Fr2HgF2Cl2(100) surface (I4/mmm), 9.9 Å thick
functional: hybrid DFT (HSE06)
calculated bandgap: 4.0 eV

InGa7As8 (Pm), neutral As vacancy (site 8 of 8), 32-atom cell, from the pure elements
functional: optPBE-vdW
remark: doubtful: it includes the strain energy of another functional's geometry
formation energy: 2.6 eV

barium silicide (BaSi2) (P4332), Eu_Ba, 1 of 8 replaced
functional: hybrid DFT (HSE06)
remark: doubtful: it includes the strain energy of another functional's geometry
substitution energy E_sub: 0.0 eV

manganese germanide (Mn2Ge) (I4/mmm), (001)-oriented surface, 12.3 Å thick
functional: PBEsol+SOC
E_surf: 1.1 J/m²

intermetallic Mg2Au3Ag3(100) surface (Immm), 9.6 Å thick
functional: hybrid DFT (HSE06)
remark: doubtful
electronic density of states near the Fermi level (within about 0.2 eV): 0.277 states/eV per atom

Ag2Sb2SeS5 (Cm)
functional: DFT (r2SCAN)
ΔHf: -0.1 eV per atom

stannite BeCu2SnS4, P_S, 1 of 16 replaced
functional: DFT (r2SCAN)
calculated highest occupied to lowest unoccupied eigenvalue gap: 0.000 eV

intermetallic CrPt2Al (P4/mmm)
functional: DFT (r2SCAN)
a-axis lattice constant: 4.022 Å
unit-cell edge length c: 3.602 Å

Nb2ZnAl3 (P63/mmc), Ni substituting for Zn, 1 in 6
functional: DFT (LDA)
electronic density of states near the Fermi level (within about 0.4 eV): 0.357 states/eV per atom

Ni2Si (Fm-3m), (111) surface, 12.1 Å film
functional: DFT (r2SCAN)
E_surf: 1.5 J/m²

Sc3BC3 (P4/mmm), (110) surface, 4.7 Å film
functional: hybrid DFT (HSE06)
remark: doubtful: it includes the strain energy of another functional's geometry
E_surf: 1.2 J/m²

In5AsSb4 (C2/m), neutral Sb vacancy (site 2 of 2), 30-atom cell, from the pure elements
functional: hybrid DFT (HSE06)
remark: doubtful: it includes the strain energy of another functional's geometry
formation energy: 0.4 eV